- MgTi<sub>3</sub>Ni<sub>4</sub> in R-3m: DFT-r2SCAN average volume of magnesium atoms by Bader partitioning 5.3 Å^3, average volume of titanium atoms by Bader partitioning 10.1 Å^3, average volume of nickel atoms by Bader partitioning 18.0 Å^3
- ScRuSb in P-62m: DFT-r2SCAN average volume of scandium atoms by Bader partitioning 11.2 Å^3, average volume of ruthenium atoms by Bader partitioning 20.9 Å^3, average volume of antimony atoms by Bader partitioning 24.2 Å^3
- Ca4Pd2Au5 in P2/m: DFT-r2SCAN average volume of calcium atoms by Bader partitioning 13.4 Å^3, average volume of palladium atoms by Bader partitioning 24.4 Å^3, average volume of gold atoms by Bader partitioning 28.2 Å^3
- Na<sub>9</sub>U<sub>3</sub>Si<sub>4</sub>O<sub>20</sub>F<sub>2</sub> in P2/m: r2SCAN+U average volume of sodium atoms by Bader partitioning 8.6 Å^3, average volume of uranium atoms by Bader partitioning 15.0 Å^3, average volume of silicon atoms by Bader partitioning 2.8 Å^3, average volume of oxygen atoms by Bader partitioning 17.1 Å^3, average volume of fluorine atoms by Bader partitioning 17.2 Å^3
- Ni<sub>9</sub>Ga<sub>2</sub>S<sub>2</sub> in I-4m2: DFT-r2SCAN average volume of nickel atoms by Bader partitioning 11.1 Å^3, average volume of gallium atoms by Bader partitioning 11.1 Å^3, average volume of sulfur atoms by Bader partitioning 16.7 Å^3
- Cs<sub>2</sub>PdF<sub>6</sub> in Fm-3m: DFT-r2SCAN average volume of cesium atoms by Bader partitioning 34.8 Å^3, average volume of palladium atoms by Bader partitioning 10.2 Å^3, average volume of fluorine atoms by Bader partitioning 15.8 Å^3
- V5Fe4Co in P4/mmm: DFT-r2SCAN average volume of vanadium atoms by Bader partitioning 10.5 Å^3, average volume of iron atoms by Bader partitioning 14.4 Å^3, average volume of cobalt atoms by Bader partitioning 14.1 Å^3
- KGe2V3O9 in P63/mmc: r2SCAN+U average volume of potassium atoms by Bader partitioning 20.3 Å^3, average volume of germanium atoms by Bader partitioning 7.9 Å^3, average volume of vanadium atoms by Bader partitioning 7.8 Å^3, average volume of oxygen atoms by Bader partitioning 14.7 Å^3
- La<sub>11</sub>Pd<sub>4</sub>Zn<sub>9</sub> in Cmmm: DFT-r2SCAN average volume of lanthanum atoms by Bader partitioning 24.4 Å^3, average volume of palladium atoms by Bader partitioning 24.8 Å^3, average volume of zinc atoms by Bader partitioning 25.7 Å^3
- Ba2FeIr3O12 in R-3m: DFT-r2SCAN average volume of barium atoms by Bader partitioning 26.5 Å^3, average volume of iron atoms by Bader partitioning 6.2 Å^3, average volume of iridium atoms by Bader partitioning 11.1 Å^3, average volume of oxygen atoms by Bader partitioning 12.4 Å^3
- rhombohedral tricalcium silicate: DFT-r2SCAN average volume of calcium atoms by Bader partitioning 12.6 Å^3, average volume of silicon atoms by Bader partitioning 2.8 Å^3, average volume of oxygen atoms by Bader partitioning 16.8 Å^3
- Ba<sub>3</sub>Bi<sub>2</sub>O<sub>8</sub> in R-3m: DFT-r2SCAN average volume of barium atoms by Bader partitioning 24.4 Å^3, average volume of bismuth atoms by Bader partitioning 16.9 Å^3, average volume of oxygen atoms by Bader partitioning 16.8 Å^3
- Ca<sub>2</sub>NiIr<sub>2</sub> in Immm: DFT-r2SCAN average volume of calcium atoms by Bader partitioning 13.6 Å^3, average volume of nickel atoms by Bader partitioning 18.2 Å^3, average volume of iridium atoms by Bader partitioning 26.5 Å^3
- CsTl<sub>2</sub>BS<sub>3</sub> in P2<sub>1</sub>/m: r2SCAN+rVV10 average volume of cesium atoms by Bader partitioning 34.8 Å^3, average volume of thallium atoms by Bader partitioning 31.3 Å^3, average volume of boron atoms by Bader partitioning 4.2 Å^3, average volume of sulfur atoms by Bader partitioning 30.3 Å^3
- Pd<sub>5</sub>SnBi in P4/mmm: DFT-r2SCAN average volume of palladium atoms by Bader partitioning 17.6 Å^3, average volume of tin atoms by Bader partitioning 15.6 Å^3, average volume of bismuth atoms by Bader partitioning 22.6 Å^3
- Na2Al2O(BO3)2 in Cc: DFT-r2SCAN average volume of sodium atoms by Bader partitioning 8.8 Å^3, average volume of aluminum atoms by Bader partitioning 3.5 Å^3, average volume of boron atoms by Bader partitioning 1.6 Å^3, average volume of oxygen atoms by Bader partitioning 17.4 Å^3
- Cs<sub>5</sub>NbS<sub>4</sub>F<sub>2</sub> in Amm2: r2SCAN+rVV10 average volume of cesium atoms by Bader partitioning 38.6 Å^3, average volume of niobium atoms by Bader partitioning 14.8 Å^3, average volume of sulfur atoms by Bader partitioning 39.8 Å^3, average volume of fluorine atoms by Bader partitioning 18.9 Å^3
- YRh<sub>2</sub>Ge in I4/mmm: DFT-r2SCAN average volume of yttrium atoms by Bader partitioning 12.7 Å^3, average volume of rhodium atoms by Bader partitioning 18.6 Å^3, average volume of germanium atoms by Bader partitioning 16.4 Å^3
- PdAlCrO6 in P42nm: DFT-r2SCAN average volume of palladium atoms by Bader partitioning 10.5 Å^3, average volume of aluminum atoms by Bader partitioning 3.1 Å^3, average volume of chromium atoms by Bader partitioning 6.4 Å^3, average volume of oxygen atoms by Bader partitioning 11.0 Å^3
- BaZn2F7 in Cmmm: DFT-r2SCAN average volume of barium atoms by Bader partitioning 24.2 Å^3, average volume of zinc atoms by Bader partitioning 7.7 Å^3, average volume of fluorine atoms by Bader partitioning 13.1 Å^3
- La<sub>4</sub>ZnIn<sub>2</sub> in R-3m: DFT-r2SCAN average volume of lanthanum atoms by Bader partitioning 29.4 Å^3, average volume of zinc atoms by Bader partitioning 27.2 Å^3, average volume of indium atoms by Bader partitioning 43.6 Å^3
- C<sub>9</sub>H<sub>6</sub>N<sub>2</sub>OS<sub>2</sub> in P-1: r2SCAN+rVV10 average volume of carbon atoms by Bader partitioning 9.6 Å^3, average volume of hydrogen atoms by Bader partitioning 5.8 Å^3, average volume of oxygen atoms by Bader partitioning 17.2 Å^3, average volume of nitrogen atoms by Bader partitioning 14.0 Å^3, average volume of sulfur atoms by Bader partitioning 27.0 Å^3
- V<sub>2</sub>GaC in R3m: DFT-r2SCAN average volume of vanadium atoms by Bader partitioning 9.6 Å^3, average volume of gallium atoms by Bader partitioning 17.5 Å^3, average volume of carbon atoms by Bader partitioning 10.3 Å^3
- Y<sub>4</sub>Ru<sub>2</sub>Zn in R-3m: DFT-r2SCAN average volume of yttrium atoms by Bader partitioning 17.3 Å^3, average volume of ruthenium atoms by Bader partitioning 34.4 Å^3, average volume of zinc atoms by Bader partitioning 21.3 Å^3
- Pd<sub>2</sub>As in Cmc2<sub>1</sub>: DFT-r2SCAN average volume of palladium atoms by Bader partitioning 15.8 Å^3, average volume of arsenic atoms by Bader partitioning 15.3 Å^3
- La<sub>6</sub>AsTe<sub>5</sub> in C2/m: r2SCAN+rVV10 average volume of lanthanum atoms by Bader partitioning 24.6 Å^3, average volume of arsenic atoms by Bader partitioning 36.2 Å^3, average volume of tellurium atoms by Bader partitioning 42.6 Å^3
- Na<sub>4</sub>Pd<sub>3</sub>IrO<sub>8</sub> in C2/m: DFT-r2SCAN average volume of sodium atoms by Bader partitioning 8.0 Å^3, average volume of palladium atoms by Bader partitioning 15.5 Å^3, average volume of iridium atoms by Bader partitioning 12.2 Å^3, average volume of oxygen atoms by Bader partitioning 12.5 Å^3
- Sc<sub>3</sub>SbS in C2/c: DFT-r2SCAN average volume of scandium atoms by Bader partitioning 15.3 Å^3, average volume of antimony atoms by Bader partitioning 39.3 Å^3, average volume of sulfur atoms by Bader partitioning 24.2 Å^3
- FrCo<sub>2</sub>F<sub>6</sub> in Imma: r2SCAN+U average volume of francium atoms by Bader partitioning 40.4 Å^3, average volume of cobalt atoms by Bader partitioning 8.1 Å^3, average volume of fluorine atoms by Bader partitioning 14.1 Å^3
- Nb5AlSb2 in I4/mcm: DFT-r2SCAN average volume of niobium atoms by Bader partitioning 17.0 Å^3, average volume of aluminum atoms by Bader partitioning 14.9 Å^3, average volume of antimony atoms by Bader partitioning 23.5 Å^3
- Fe9Ti3O16 in Pnnm: r2SCAN+U average volume of iron atoms by Bader partitioning 9.8 Å^3, average volume of titanium atoms by Bader partitioning 6.8 Å^3, average volume of oxygen atoms by Bader partitioning 12.6 Å^3
- Ag<sub>3</sub>FeF<sub>8</sub> in P1: r2SCAN+U average volume of silver atoms by Bader partitioning 18.1 Å^3, average volume of iron atoms by Bader partitioning 7.3 Å^3, average volume of fluorine atoms by Bader partitioning 15.3 Å^3